aqueous Ge(OH)2-Si on an edge of a ten-atom cage cut from silicon and capped with H, as on a (100) face, with Si elsewhere, before any attack on the bond shown by the dash
functional: ωB97M-V/SMD//B3LYP-D4
Wiberg bond index of the Ge–Si bond to the leaving group: 0.92
IAO-derived charge of the germanium center: 0.92 e
partial charge on the leaving silicon from intrinsic atomic orbital analysis: 0.02 e
ε_HOMO: -8.940 eV
energy of the lowest unoccupied molecular orbital (which may be diffuse): 0.326 eV